GGA-PBEsol run on Y2NO [R-3m, rhombohedral] (remark: without LO-TO splitting) finished: highest-frequency Γ mode without LO–TO splitting = 463 cm⁻¹
r²SCAN run on LaTa4O12 [Im-3m, cubic] finished: DOS near E_F (about ±0.4 eV) = 0.378 states/eV per atom
HSE run on ScNbRuRh(110) [F-43m, cubic], 6.7 Å slab finished: DOS near E_F (about ±0.2 eV) = 0.416 states/eV per atom
WC run on SrInP, (100) film, about 7 Å thick (on the ordered crystal's own axes) finished: work function Φ = 3.51 eV
GGA-PBEsol run on LaPdIn2(001) [Cmcm, orthorhombic], 14.9 Å slab finished: E_surf = 1.15 J/m²
rMS-RPBEl run on ordered Ta0.5Nb0.5N [P-3m1, trigonal], sulfur dopant on a nitrogen site (S_N), 25% S substitution finished: DOS near E_F (about ±0.4 eV) = 0.421 states/eV per atom
HSE run on Ra2TeH2, (101) film, about 8 Å thick (on the ordered crystal's own axes) finished: electron affinity = 0.76 eV
GGA-PBEsol run on WMoRu5Co [Amm2, orthorhombic], neutral tungsten on the cobalt site (W_Co), 32-atom supercell, referenced to the pure elements finished: defect formation enthalpy ΔH_f = 0.88 eV